Compound & Symmetry & Case & Theory & Remark & Result \\
\hline
a-Si3N4 with an areal density of 4.3 per nm² for NH2 and 4.3 per nm² for NH & - & PCl3 adsorbed, in-plane cell area 1.16 nm², pressure of the gas 10 Pa & transition-state theory on r2SCAN+rVV10 & not checked against measurements; one patch of a glass that a learned potential made; the adsorbed molecule has a nearly broken bond; the slab has a lower form & log10 of the equilibrium fractional coverage by the intact molecule at 250 °C, ignoring reactions -5.1 \\
amorphous multicomponent oxide with In, Ga and Zn cations in a mole ratio of 2:3:1 & - & O atom (bonded to 1 In and 3 Ga; 2.59 Å from the defect) at an O vacancy holding one H (charge +1; as H on metal; the missing O was bonded to 1 In and 2 Ga; nearest metals Ga at 1.8 Å, In at 2.2 Å, Ga at 2.9 Å, Ga at 3.4 Å and Ga at 3.6 Å) & r2SCAN & such values missed their lab check; a learned potential made the glass; includes a lasting rearrangement of the glass & ¹⁷O quadrupolar coupling constant C_Q 2.02 MHz; EFG asymmetry parameter η 0.15 \\
amorphous multicomponent oxide with In, Ga and Zn cations in a mole ratio of 5:1:3 & - & O atom (bonded to 2 In and 2 Zn; 3.00 Å from the defect) at an O vacancy (charge +2; the missing O was bonded to 3 In and 1 Zn; nearest metals In at 2.3 Å, In at 2.3 Å, Zn at 2.6 Å, In at 2.6 Å and In at 3.7 Å) & r2SCAN & not checked against measurements; a learned potential made the glass; without the cell's charged background, about 0.2 eV higher per unit of positive charge; with the core hole its sign may differ & initial-state chemical shift of the O 1s binding energy from its mean in the defect-free film 0.53 eV; initial-state O 1s core-level binding energy shift relative to the same atom in the defect-free structure 0.28 eV \\
gas-phase ion-pair formation e⁻ + SiMe3(StBu) → SiMe3⁺ + StBu⁻ + e⁻ & - & - & ωB97M-V//ωB97X-D3(BJ) & not checked against measurements & thermodynamic energy threshold E_thr at 0 K 7.93 eV \\
amorphous In-Zn-O with In:Zn = 1:2 & - & In atom (neighbours O at 2.04, 2.11, 2.16 and 2.29 Å; nearest metal Zn at 2.83 Å; 2.13 Å from the defect) with the most spin in its sphere at an O vacancy (charge +1; the missing O was bonded to 4 In; nearest metals In at 1.9 Å, In at 2.1 Å, In at 2.5 Å, Zn at 2.9 Å and In at 2.9 Å) & LAK on r2SCAN geometries & a learned potential made the glass; it may ionize in a larger cell; this form is never the stable one in HSE06 & site-projected s spin magnetisation (PAW sphere) 0.066 electrons; p-electron spin moment of the atom within its PAW sphere 0.057 electrons; d-orbital spin population in the atom's PAW sphere 0.007 electrons \\
perovskite-type CaTiO3 & - & (111) film at 0% biaxial strain, space group Pnma, pseudocubic axes a ≤ b ≤ c, single domain at 0 K and fixed strain & LDA & the same calculation in r2SCAN+rVV10 missed its lab check; functionals disagree over twofold along one direction; functionals disagree on whether it's polar; r2SCAN+rVV10 overestimates undoped CaTiO3's permittivity & static relative permittivity εr (lowest principal value) 145; second-largest principal static dielectric constant 236; static dielectric constant κ along the highest-permittivity principal axis 350 \\
gaseous SiH3CH2SiH2Me & - & name: 1,3-disilabutane & binary-encounter-Bethe (BEB) theory on Hartree-Fock orbitals with an ωB97M-V threshold & - & peak electron-impact total ionization cross section (TICS) 13.6 Å² \\
gas-phase dissociative electron attachment e⁻ + AlH(NMe3) → AlH⁻ + NMe3 & - & - & ωB97M-V//ωB97X-D3(BJ) & not checked against measurements & thermodynamic energy threshold E_thr at 0 K 0.62 eV \\
hydroxyl-terminated α-Al2O3(0001) at a bridging OH coverage of 15.3 nm⁻² & - & N atom (in C10H24MoN3; bonded to C and Mo; accepting an H bond from O; one of 2 alike) of the adsorbed product of the step O-H* + Mo(NtBu)2(NMe2)2 → O-Mo(NtBu)2(NMe2)* + HNMe2, coverage = 0.73/nm2 & r2SCAN on r2SCAN+rVV10 geometries & the product may have lower forms & Bader atomic charge q(N) in the electronic ground state -1.16 e; Q_Bader of N (final state, incl. core-hole charge) -1.09 e; core-hole-induced increase in the adsorbate's Bader electron count (overestimates CT) 0.22; range of initial-state N 1s core-level shifts among like atoms (max − min) 0.11 eV \\
interstitial H in the Si3N4/Si(001) interface region & - & 8.5 Å into Si, measured from interface 1, 2 Si bonds (q = +1), 1 Si bonds (q = -1) & HSE06 & one site in one model & net spin moment, q = -1 0.00 μ_B; d_min of the H atom (bond to Si, q = -1) 1.697 Å; intrinsic atomic orbital charge, H atom, q = -1 -0.25 e \\
reduced-density amorphous InGaZnO4 (ρ = 5.53 g cm⁻³) & - & O atom (of a hydroxyl; neighbours Ga at 1.95 Å (which has 4 O), Ga at 2.17 Å (5 O), Zn at 2.20 Å (5 O); H at 0.976 Å; 0.98 Å from the defect) at interstitial H (charge +1; as a hydroxyl; nearest metals Ga at 2.4 Å, Ga at 2.6 Å, Zn at 2.6 Å, Zn at 2.9 Å and Ga at 3.0 Å) & HSE06 on r2SCAN geometries & such values missed their lab check; a learned potential made the glass; the sign means little, as η is near 1 & ¹⁷O quadrupolar coupling constant C_Q -6.01 MHz; EFG asymmetry parameter η 1 \\
gas-phase dissociative ionization e⁻ + Hf(EtCp)(NMe2) → Hf(EtCp) + NMe2⁺ + 2 e⁻ & - & - & B2GP-PLYP-D3(BJ)//ωB97X-D3(BJ) & not checked against measurements; spin-contaminated; a ground state's spin is unsure; the ion is taken intact, though it has a lower isomer & thermodynamic energy threshold E_thr at 0 K 12.79 eV \\
bare Mo(110) & - & reaction C2H3O* → CH3* + CO* at a full inhibitor layer of acetic acid (bound by AcOH → C2H3O* + O* + ½ H2; 3.9 per nm²), 1.54 nm² cell & RPBE//r2SCAN+rVV10 & r2SCAN+rVV10 missed its lab check on layers' densities and losses & activation energy barrier 1.43 eV \\
ordered Sc0.125Al0.875N & No. 8 & point defect Mg_Sc, atomically ordered alloy & r2SCAN with HSE06 band edges + a polaron self-interaction correction & may be too deep; the host's gap may be too narrow; this method missed its lab check & ε(0/−1) − Ev 1.21 eV; Ec − ε(0/−1) 4.13 eV \\
V_Mo–H_ad complex, free-standing 2H-MoS2 monolayer & - & - & rev-vdW-DF2 & such values missed their lab check & ε(+1/0) − Ev 0.16 eV; Ec − ε(+1/0) 1.57 eV; absolute (+1/0) transition level (vacuum level = 0) -6.00 eV; ε(0/−1) − Ev 1.06 eV; Ec − ε(0/−1) 0.67 eV; absolute (0/-1) transition level (vacuum level = 0) -5.10 eV \\
HF2⁻-mediated Si–O bond scission in the SiO2 model cluster Si(OH)3-OSiH3 in water & - & associative attack at 1 molar etchant, with 4 more water molecules included explicitly & PBE0-D3(BJ)/SMD//B3LYP-D4 & this method missed its lab check & Gibbs free energy of the reactant complex relative to the separated reactants at 25 °C 3.9 kJ mol⁻¹; ΔG at 25 °C from the separated reactants to the first transition state (Si–F bond formation with hydrogen transfer) 52.0 kJ mol⁻¹; Gibbs free energy of the intermediate (adduct) relative to the separated reactants at 25 °C 30.0 kJ mol⁻¹; free energy of the second transition state (Si–O bond breaking and hydrogen transfer) with respect to the isolated reactants at 25 °C 52.3 kJ mol⁻¹; Gibbs free energy of the product complex relative to the separated reactants at 25 °C 3.7 kJ mol⁻¹ \\
substitutional Cl on Al sites at the RhAl(110)/O-terminated α-quartz SiO2(0001) coincidence interface & - & solute coverage 1 atom per 1.25 nm², 10:6 coincidence cell, 0° rotation, SiO2 strained 0.9% and -1.1% & r2SCAN & not checked against measurements; an idealized interface, with no sites tried inside the SiO2; the partner has distorted; a lower structure may exist; a lower, rearranged form isn't counted; the solute relaxes over 1 Å off that site & min E_seg vs. substitutional solute in bulk RhAl (E_seg < 0: segregation favored) -2.91 eV \\
dissociative electron capture by gaseous PtBr(CO) to give Pt(CO)⁻ and atomic bromine & - & - & B2GP-PLYP-D3(BJ)//ωB97X-D3(BJ) & not checked against measurements & thermodynamic energy threshold E_thr at 0 K 1.31 eV \\
[MoOF3(H2O)2]⁰(aq) & - & distorted Oh, 2S+1 = 2 & ωB97M-V/SMD//B3LYP-D4 with no outer waters & - & Mo–F Wiberg bond index (min) 0.58; largest Mo–F Wiberg bond order 0.61; Wiberg bond index between molybdenum and the oxo oxygen 1.99; smallest Mo–O(water) Wiberg bond index (WBI) 0.18; max Wiberg BO for Mo–aqua bonds 0.33 \\
a free-standing (110) film of 7 cation layers cut from cubic (fluorite, Fm-3m) CeO2 & - & bare & r2SCAN+rVV10 & not checked against measurements; the k-mesh can miss a band edge & depth of the bulk conduction band minimum below the mean vacuum level of the two faces 3.32 eV \\
Ni3Si & No. 221 & F bound to the Si vacancy, F neighboring 12 Ni, incl. Si vacancy formation, μ_F from F2(g), μ_Si from pure Si & r2SCAN+rVV10 on rescaled r2SCAN geometries & not checked against measurements; it has a very soft mode at the vacancy, so its vibrations are rough & E_sol incl. r2SCAN ZPE 2.53 eV \\
oxygen vacancy (V_O) in amorphous indium gallium zinc oxide with In:Ga:Zn = 1:3:2 & - & 168-atom model no. 6 & r2SCAN & a learned potential made the glass; not checked against measurements & long-range migration barrier from the lowest-energy site, charge state +2 1.70 eV \\
MgO & - & oxygen monovacancy (V_O), q = +2, n_def = 1 × 10²⁰ cm⁻³, no scattering by free carriers & HSE06 (partly with r2SCAN force constants) + T-matrix and Boltzmann transport & the same calculation in r2SCAN missed its lab check on dopants that give free carriers; the defect's scattering is probably a little low; a lower structure may have been missed; this charge state may not be the stable one & decrease in the lattice contribution to the thermal conductivity at room temperature 21 %; increase in inverse thermal conductivity at room temperature 4.8 m K/kW \\
Ir & - & - & rev-vdW-DF2 & - & nearest-neighbor Ir-Ir distance 2.729 Å \\
CHCHCHC adsorbed on Al/Rh-terminated RhAl(110) & - & - & rev-vdW-DF2 & - & nearest surface Rh distance from adsorbate C 1.98 Å; nearest surface Al distance from adsorbate C 2.15 Å; longest intra-adsorbate C-C bond length 1.42 Å; longest C-H bond length in the adsorbate 1.11 Å \\
gas-phase dissociation InF3(thf)⁻ (in loosely held pieces) → InF2(thf) + F⁻ & - & thf: tetrahydrofuran & ωB97M-V//ωB97X-D3(BJ) & not checked against measurements & energy of dissociation at 0 K 2.92 eV \\
AlN(0001) with 0.75 ML NH2 and 0.25 ML NH3 on the top-layer Al atoms & - & band of the less bonded N-H stretch of hydrogen-bonded NH2 bonded to Al (3 modes per cell), 1.0 nm² surface cell & r2SCAN+rVV10 & the slab has an unscreened polarization field & average bond length for the stretching mode 1.014 Å; Cartesian force constant of the bonded pair projected onto the bond axis 40.5 eV/Å²; H···N H-bond distance 2.35 Å \\
boron impurity at the CSL Σ5 (310)[001] symmetric tilt boundary in fcc copper & - & area per solute atom of 0.81 nm² & r2SCAN & not checked against measurements & surface segregation energy from an interstitial site in bulk Cu, solute at its most stable site on either fracture surface (negative if bound) -1.10 eV \\
wurtzite AlN with Y on 16.7% of the cation sites & - & (0001) film at -2% biaxial strain, one quasi-random Al40Y8N48 cell & r2SCAN & not checked against measurements & lattice constant a 3.164 Å; lattice constant c 5.164 Å \\
amorphous In-Ga-Zn oxide (In:Ga:Zn = 2:1:2) & - & O atom (of a hydroxyl; neighbours Zn at 2.11 Å (which has 4 O), In at 2.28 Å (5 O), In at 2.48 Å (5 O); H at 0.982 Å; 0.98 Å from the defect) at interstitial H (charge +1; as a hydroxyl; nearest metals In at 2.5 Å, Zn at 2.7 Å, In at 2.8 Å, Ga at 2.9 Å and In at 3.1 Å), 1 eV broadening, energy scale calibrated to ZnO's measured peak & r2SCAN with a full core hole & such values missed their lab check; a learned potential made the glass & O K-edge onset energy (σ = 0.25 Mb) 532.63 eV; centre of gravity of the oxygen K-edge X-ray absorption spectrum over 528–548 eV 539.17 eV; photon energy of the 1st of 5 absorption maxima at the oxygen K edge 534.1 eV; position of the 2nd of 5 oxygen K-edge absorption peaks 537.2 eV; hν at O K-edge XAS peak 3 of 5 539.7 eV; O K-edge NEXAFS peak position (4th of 5) 544.3 eV \\
SiCl3F on Co/Si-terminated CoSi(100) & - & - & detailed balance with unit sticking on rev-vdW-DF2 & this method missed its lab check on binding energies & log10 k_des (s⁻¹) at 200 °C 10.7; log10 k_des (s⁻¹) at 300 °C 11.6; log10 k_des (s⁻¹) at 400 °C 12.2 \\
an N dangling bond (backed by two Si) near the interface of nitrided SiO2 on Si(110) & - & 0.3 Å into the amorphous SiO2 from interface 2, total charge 0, reaction: N-H → bare N + H in a nearby bond & HSE06 + transition-state theory with a kT/h prefactor & one path at one site in one model; not checked against measurements & log10 of the ZPE-corrected forward rate constant in s⁻¹ at 125 °C -25.2; log10 of the ZPE-corrected forward rate constant in s⁻¹ at 400 °C -9.4; zero-point-corrected log10 of the reverse reaction rate in s⁻¹ at 125 °C 1.0; zero-point-corrected log10 of the reverse reaction rate in s⁻¹ at 400 °C 6.1 \\